Computed values

According to DD-PBE0 on HSE06 geometries, a Ga monovacancy in ZB GaAs (q = 0, S = 3/2, approximately C_3v symmetry) has a total net spin on arsenic atoms of 2.55 electrons and a total net spin on gallium atoms of 0.45 electrons.